r²SCAN run on (0001) Cs2Pt3Pb5 surface (P6/mmm) finished: specific surface energy = 0.0 J/m2
r2SCAN+rVV10 run on (10-12) BaPdAs surface (P6_3/mmc) finished: specific surface energy = 0.8 J/m2
GGA-PBE run on TiAsS (Immm), (011) surface finished: specific surface energy = 0.4 J/m2
r2SCAN+rVV10 run on breithauptite (nickel antimonide), (20-21) surface plane, spin-unpolarized finished: specific surface energy = 1.1 J/m2
r²SCAN run on (111) B4AsP3 surface (P-43m) (remark: may be polar) finished: specific surface energy = 2.5 J/m2
r²SCAN run on (101) ErPt2Si2 surface (I4/mmm) finished: specific surface energy = 1.4 J/m2
r²SCAN run on (210) YNi surface (Pm-3m), spin-unpolarized finished: specific surface energy = 1.4 J/m2
r²SCAN run on (0001) Sc2Hf9N12 surface (R-3m) finished: specific surface energy = 0.1 J/m2
r2SCAN+rVV10 run on (100) BaGa2Te4 surface (P4/nbm) finished: specific surface energy = 0.3 J/m2
r2SCAN+rVV10 run on (102) LiBa2I5 surface (I4/mcm) finished: specific surface energy = 0.2 J/m2
r²SCAN run on MgNi2Sb (Fm-3m), (331) surface, no spin finished: specific surface energy = 1.0 J/m2
r2SCAN+rVV10 run on (001) Ra3ScPo2S3 surface (P4/nmm) finished: specific surface energy = 0.4 J/m2